the reaction SiHI* → SiI* + H* on Si-terminated PtSi(011) (axes b < a < c) by rev-vdW-DF2 -> stretched Si-H bond length in the TS geometry (bond breaking) 2.19 Å, transition-state imaginary-mode wavenumber with immobile slab atoms, sign dropped 224 cm-1, net Bader charge of the adsorbate at the transition state 0.05 e, zero-point energy correction to the forward activation energy -0.06 eV
the reaction SiHCH2CHCH2* → SiCH2CHCH2* + H* on Ni/Si-terminated NiSi(111) by rev-vdW-DF2 (remark: the saddle is mainly another motion than the bond's breaking) -> stretched Si-H bond length in the TS geometry (bond breaking) 1.57 Å, transition-state imaginary-mode wavenumber with immobile slab atoms, sign dropped 104 cm-1, net Bader charge of the adsorbate at the transition state -1.11 e, zero-point energy correction to the forward activation energy -0.07 eV